Simulation summary

Task: estimate the r2SCAN+rVV10 result for Hf0.75Zr0.25O2 in the orthorhombic Pbcn structure with 3.12% Ti substitution on the cation sublattice (zero pressure, one Hf23Zr8TiO64 SQS).
Answer: effective coordination number of titanium 5.6, mean bond distance of Ti to its bonded neighbours 1.971 Å, effective coordination number of hafnium 5.8, mean bond distance of Hf to its bonded neighbours 2.080 Å, effective coordination number of zirconium 5.8 and mean bond distance of Zr to its bonded neighbours 2.094 Å

Task: estimate the r2SCAN+rVV10 result for rock salt Al0.67Sc0.33N with Mg on 4.17% of the cation sites and Ti on 4.17% of the cation sites (stress-free, one quasi-random Al28Sc16Ti2Mg2N48 cell).
Answer: effective coordination number of titanium 5.8, mean bond distance of Ti to its bonded neighbours 2.073 Å, effective coordination number of nitrogen 5.8 and mean bond distance of N to its bonded neighbours 2.103 Å

Task: estimate the r2SCAN+rVV10 result for antipolar Pbca-Hf0.25Zr0.75O2 with 3.12% of the host cations replaced by titanium (zero pressure, one Zr24Hf7TiO64 SQS).
Answer: effective coordination number of titanium 6.4, mean bond distance of Ti to its bonded neighbours 2.043 Å, effective coordination number of zirconium 6.8, mean bond distance of Zr to its bonded neighbours 2.147 Å, effective coordination number of hafnium 6.9 and mean bond distance of Hf to its bonded neighbours 2.136 Å